formula  symmetry  case  theory  remark  result
ScZrSe  P4/nmm  -  WC  -  mean density of states in a window of roughly ±0.2 eV centred on E_F 0.912 states/eV per atom
ZnAgSrSi2(100) surface  I-4m2  4.3 Å thick film  HSE06 hybrid DFT  doubtful  mean density of states in a window of roughly ±0.2 eV centred on E_F 0.275 states/eV per atom
CoIr3(100) surface  I4/mmm  5.6 Å thick film  DFT (PBEsol)  doubtful  surface energy σ 3.25 J/m2
Co2NbMg(110) surface  P4/mmm  4.3 Å thick film  r2SCAN meta-GGA  doubtful: it includes the strain energy of another functional's geometry  surface energy σ 1.89 J/m2
Fe3Cr5(010) surface  Cmmm  7.9 Å thick film  MEAM (force field)  -  surface energy σ 2.28 J/m2
HfLa4As5  I4  Zn_As defect (next to 2 Hf and 4 La), substituted fraction x = 1/15  DFT (PBEsol)  -  mean density of states in a window of roughly ±0.4 eV centred on E_F 0.355 states/eV per atom
manganese tetraboride(010) surface  Pnnm  8.0 Å thick film  HSE06 hybrid DFT  -  total magnetic moment per atom 0.29 μB per atom
Ba4GeTeI2  P2/m  neutral Ge_Te defect, 32-atom supercell  r2SCAN meta-GGA  -  total magnetic moment per cell 2 μB; maximum local spin moment 0.381 μB
Sn4Cu4Pd7Ni  P-43m  -  r2SCAN meta-GGA  -  theoretical E_g 0.00 eV
silver thioarsenate  Pmn21  Re_As defect, substituted fraction x = 1/4  r2SCAN meta-GGA  doubtful  theoretical max. energy gap near E_F 0.452 eV
TaZr2Si2(100) surface  P4/mbm  17.1 Å thick film  r2SCAN+SOC  -  mean density of states in a window of roughly ±0.2 eV centred on E_F 0.645 states/eV per atom
CuIn  C2/m  Hg substituting for In (next to 6 Cu and 6 In), 1 in 15  DFT (PBEsol)  -  mean density of states in a window of roughly ±0.4 eV centred on E_F 0.235 states/eV per atom